Calculated properties

formula & case & functional & q$_{Bader}$ of the reacting W atom at the transition state [e] & q$_{Bader}$ of the reacting Hf atom at the transition state [e] & q$_{Bader}$ of the reacting N atom at the transition state [e] \\
\hline
clean tungsten (110) surface & reaction Hf(NMe2)4 → Hf(NMe2)3* + NMe2* (Hf(NMe2)4 = tetrakis(dimethylamido)hafnium) at a full inhibitor layer of 2,2,6,6-tetramethyl-3,5-heptanedione (enol) (bound by Hthd → C11H19O2* + ½ H2; 1.3 per nm²), 1.48 nm² cell & r2SCAN+rVV10 & 0.37 & 2.33 & -1.21 \\